[r2SCAN+rVV10] isolated slab with 10 metal-atom layers built from bulk P21/c Hf₀.₅Zr₀.₅O₂ in the (1̄11) orientation, Hf/Zr/Hf/Zr plane sequence, bare faces (remark: not checked against measurements): mean cation Bader charge in cation layer 7 (counted from the face with the higher vacuum level) = 2.67 e, mean cation Bader charge in cation layer 8 (counted from the face with the higher vacuum level) = 2.66 e, mean cation Bader charge in cation layer 9 (counted from the face with the higher vacuum level) = 2.67 e, mean cation Bader charge in cation layer 10 (counted from the face with the higher vacuum level) = 2.63 e
[DFT-r2SCAN] an O vacancy holding one H in amorphous In-Zn oxide (In:Zn = 1:2), charge -1, with H bonded to Zn at 1.72 Å, Zn at 1.87 Å, and 2.65 Å from the nearest O (remark: a learned potential made the glass; this method's wavenumbers just missed their lab check): highest harmonic wavenumber of H = 1272 cm-1, Bader charge of H = -0.46 e
[r2SCAN on r2SCAN+rVV10 geometries] a-Al₂O₃ with OH coverage of 7.2 nm⁻², surface Al atom (bonded to 5 O, and to N of the adsorbate; 1.9 Å below the adsorbate-free surface's top heavy atom) beside intact adsorbed NH3, adsorbate coverage of 0.90 per nm² (remark: one small patch, and a learned potential made the glass; the surface is metastable, as it has a lower form): Bader charge of Al (ground state) = 2.52 e, Bader charge of Al (with the core hole, counting its charge) = 2.95 e
[ωB97X-D3(BJ)] gaseous Ni(EtCp)2, name: bis(ethylcyclopentadienyl)nickel: shortest Ni-C distance (center to ligand) = 2.186 Å, longest Ni-C distance (center to ligand) = 2.201 Å, EtCp-Ni-EtCp angle = 179 degrees